{"formula": "ordered Cd0.2Mg0.8S0.2Se0.8", "sg": "I-4m2, tetragonal", "xc": "r²SCAN", "lowest zone-centre optic mode frequency (negative when imaginary) [1/cm]": 43.70}
{"formula": "Ca1 In1 Zn2", "sg": "P4/mmm, tetragonal", "xc": "PBEsol", "electronic density of states near the Fermi level (within about 0.2 eV) [states/eV per atom]": 0.514, "Hill-averaged shear modulus GH [GPa]": 27.43, "Hill-averaged Young's modulus [GPa]": 69.23, "elastic tensor component C11 [GPa]": 78.18, "elastic tensor component C12 [GPa]": 27.64, "elastic tensor component C13 [GPa]": 37.84}